Calculated properties

## clean TiN(100), one impact of a neutral 50 eV Ar atom, normally incident, impact parameters 1.08 Å (N, at the top) and 1.12 Å (Ti, 0.2 Å below the top), 0 K, depth zero at the highest host atom, positive inward, negative outward
r2SCAN molecular dynamics results
remark: one trajectory, not a mean
kinetic energy carried by the projectile 31.8 fs into the trajectory: 8.36 eV
kinetic energy carried by the projectile 97.5 fs into the trajectory: 2.69 eV
kinetic energy carried by the projectile 138 fs into the trajectory: 6.63 eV
kinetic energy carried by the projectile 160.3 fs into the trajectory: 7.10 eV
kinetic energy carried by the projectile 194.3 fs into the trajectory: 7.14 eV